Calculated properties

1. Si at the Σ19 (331)[1-10] symmetric tilt grain boundary in fcc Al, most stable interstitial site, one solute atom per 0.87 nm²: r²SCAN (remark: this method missed its lab check) segregation energy relative to a substitutional site in bulk Al (negative = favorable segregation) -0.19 eV